DFT results

amorphous InGaZnO$_4$ generated with a cooling rate of 270 K/ps, In atom (bonded to 5 O; 3.96 Å from the defect) at an O vacancy (charge +2; the missing O was bonded to 2 In and 1 Zn; nearest metals Zn at 2.0 Å, In at 2.5 Å, In at 2.6 Å, Zn at 2.8 Å and Zn at 3.0 Å) by DFT (r2SCAN) (remark: such values missed their lab check, which had only other elements; a learned potential made the glass; includes a lasting rearrangement of the glass) => QCC C_Q for In-115 -289 MHz, quadrupolar asymmetry 0.24
a-SiO$_2$ slab with 4.1 surface OH per nm², reaction O-H* + MoF6 → O-MoF5* + HF at a full inhibitor layer of ethanol (bound by EtOH + OH* → C2H5O* + H2O; 3.4 per nm²), less one molecule per cell,, surface cell area 1.45 nm² by optB88-vdW//r2SCAN+rVV10 (remark: not checked against measurements; one patch of a glass that a learned potential made; the slab has a lower form) => transition-state level, with the zero of energy at the separated reactants 0.31 eV, barrier height measured from the adsorbed state 0.74 eV, ΔE$_r$ for forming the adsorbed products from the non-interacting reactants 0.21 eV, ΔE$_r$ for non-interacting reactants going to non-interacting products -0.12 eV
the 180° domain wall on (21-30) in wurtzite BeO, an IDB* with a kink every 2½ cells, whose step moves those kinks, at -2% biaxial strain across the polar axis by HSE06 on r2SCAN+rVV10 geometries (remark: not checked against measurements; small changes of the gap are unreliable) => calculated band-gap energy (of a single domain, on the supercell's k-mesh) 9.96 eV, calculated band-gap energy (with the walls, on the supercell's k-mesh) 9.97 eV, ΔE$_{VBM}$ relative to a single domain -0.02 eV, conduction band minimum relative to that of a single domain 0.00 eV
RhCl(PF3)2 adsorbed on the Al/Rh termination of RhAl(110) by detailed balance with unit sticking on optB88-vdW//rev-vdW-DF2 (remark: the same calculation in rev-vdW-DF2 missed its lab check on binding energies; some starts fell apart, so it may be short-lived) => log10(k$_{des}$/s⁻¹) at 200 °C -15.1, log10(k$_{des}$/s⁻¹) at 300 °C -9.4, log10(k$_{des}$/s⁻¹) at 400 °C -5.5
rutile GeO2 (P42/mnm), Mg on Ge's site by DD-RSH-CAM (remark: a further charge may be stable) => highest thermodynamically stable charge state 0.00 e, q$_{min}$ (lowest stable charge state) -2 e
Co (P6$_3$/mmc, no. 194), (0001) cleavage through a layer of substitutional Te on Co sites, 1 Te per 4 primitive in-plane unit cells (planar density 4.78 × 10¹⁴ cm⁻²), electrically neutral cell, fracture plane between layers initially 1.98 Å apart by DFT-PBEsol => rigid decohesion energy at an opening of 0.25 Å 0.340 J m-2, rigid decohesion energy at an opening of 0.45 Å 0.854 J m-2, rigid decohesion energy at an opening of 0.49 Å 0.964 J m-2, rigid decohesion energy at an opening of 0.65 Å 1.399 J m-2, rigid decohesion energy at an opening of 0.9 Å 2.009 J m-2, rigid decohesion energy at an opening of 1.4 Å 2.874 J m-2
Ag at the coincidence-site interface formed by Cu(111) and wurtzite-type AlN(0001) with Al termination, solute on an Cu site, 3.2 Å from the interface, 0.72 nm²/solute, 13:9 matched surface cells, rotated 13.9°, AlN strained by -2.2%/-2.2% by DFT (r2SCAN) (remark: not checked against measurements; an idealized interface, with no sites tried inside the AlN) => E$_{seg}$ vs. substitutional solute in bulk Cu (E$_{seg}$ < 0: segregation favored) -0.11 eV
hydroxylated m-ZrO$_2$($\bar{1}$11) with 4.5 bridging OH/nm², tricarbonyl(trimethylenemethane)ruthenium adsorbed on a full inhibitor layer of butanethiol (bound by BuSH + OH* → C4H9S* + H2O; 3.0 per nm²), less one molecule per cell,, surface cell area 1.33 nm² by optB88-vdW//r2SCAN+rVV10 (remark: not checked against measurements) => molecular E$_{ads}$, negative for exothermic adsorption -1.14 eV